Simulation summary

At the HSE level, Sr$_2$CoO$_2$Cl$_2$ in I4/mmm (remark: doubtful) shows a theoretical E$_g$ of 1.87 eV.